| formula | space group | method | result |
|---|---|---|---|
| Sc5Ni4Ru | P4/mmm | r²SCAN | states at the Fermi level per eV per atom of its element (Sc 3d) 0.46; states at the Fermi level per eV per atom of its element (Ni 3d) 0.48; states at the Fermi level per eV per atom of its element (Ru 4d) 0.22 |
| Ti3PtBe8 | R3m | r²SCAN | states at the Fermi level per eV per atom of its element (Ti 3d) 0.76; states at the Fermi level per eV per atom of its element (Pt 5d) 0.15 |
| SrIr | P63/mmc | r²SCAN | states at the Fermi level per eV per atom of its element (Sr 4d) 0.13; states at the Fermi level per eV per atom of its element (Ir 5d) 0.29 |
| PRh4Si3 | Pm | r²SCAN | states at the Fermi level per eV per atom of its element (Rh 4d) 0.19; states at the Fermi level per eV per atom of its element (Si 3p) 0.10; states at the Fermi level per eV per atom of its element (P 3p) 0.10 |
| Zr4Ni3Pd | Pmm2 | r²SCAN | states at the Fermi level per eV per atom of its element (Zr 4d) 0.62; states at the Fermi level per eV per atom of its element (Ni 3d) 0.21; states at the Fermi level per eV per atom of its element (Pd 4d) 0.092 |
| F11Np2Sr | Ibam | r2SCAN+U | states at the Fermi level per eV per atom of its element (Sr 4d) 0.014; states at the Fermi level per eV per atom of its element (Np 6d) 0.012; states at the Fermi level per eV per atom of its element (Np 5f) 2.40; states at the Fermi level per eV per atom of its element (F 2p) 0.077 |
| Ir2PdTi | P4/mmm | r²SCAN | states at the Fermi level per eV per atom of its element (Ti 3d) 0.25; states at the Fermi level per eV per atom of its element (Ir 5d) 0.61; states at the Fermi level per eV per atom of its element (Pd 4d) 0.26 |
| Ag8In3Y | P3m1 | r²SCAN | states at the Fermi level per eV per atom of its element (Y 4d) 0.45; states at the Fermi level per eV per atom of its element (Ag 4d) 0.031; states at the Fermi level per eV per atom of its element (In 5s) 0.090; states at the Fermi level per eV per atom of its element (In 5p) 0.31 |
| Sc6Ag2Al | Immm | r²SCAN | states at the Fermi level per eV per atom of its element (Sc 3d) 0.95; states at the Fermi level per eV per atom of its element (Ag 4d) 0.061; states at the Fermi level per eV per atom of its element (Al 3p) 0.24 |
| Pa2O4F | R-3m | r²SCAN | states at the Fermi level per eV per atom of its element (Pa 6d) 0.044; states at the Fermi level per eV per atom of its element (Pa 5f) 1.27; states at the Fermi level per eV per atom of its element (O 2p) 0.017; states at the Fermi level per eV per atom of its element (F 2p) 0.009 |
| Ni3Al9Si | P63/mmc | r²SCAN | states at the Fermi level per eV per atom of its element (Ni 3d) 0.41; states at the Fermi level per eV per atom of its element (Al 3p) 0.19; states at the Fermi level per eV per atom of its element (Si 3p) 0.21 |
| La3Zn4Sn4 | C2/m | r²SCAN | states at the Fermi level per eV per atom of its element (La 5d) 0.62; states at the Fermi level per eV per atom of its element (La 4f) 0.083; states at the Fermi level per eV per atom of its element (Zn 3d) 0.008; states at the Fermi level per eV per atom of its element (Sn 5s) 0.011; states at the Fermi level per eV per atom of its element (Sn 5p) 0.18 |